DFT results

With B3LYP-D4/C-PCM with 12 explicit outer waters, we obtain for [Fe(C2H8N2)2(H2O)2]2+ in water (octahedral, quintet, ligand bound by 4 amine N; ligand, in any protonation state: ethylenediamine) a mean Fe–N_amine distance of 2.213 Å, a d_avg(Fe–OH₂) of 2.205 Å, a number of hydrogen bonds donated to outer-sphere water molecules of 4 and a number of hydrogen bonds accepted from outer-sphere water molecules of 2.